First-principles data

Q: What does r2SCAN meta-GGA give for interstitial O near the interface of SiO2 on the polar faces of 4H-SiC (0.7 Å into the amorphous SiO2 from interface 1, the Si face, (0001), of 4H-SiC against SiO2, bonded to 1 C + 1 Si at charge +2, bonded to 1 Si at charge -2) (remark: one site in one model; shallow levels aren't counted)?
A: The equilibrium charge state for E_F = E_VBM of 4H-SiC is 2 e and the most stable charge state when E_F lies at the CBM of 4H-SiC is 0.00 e.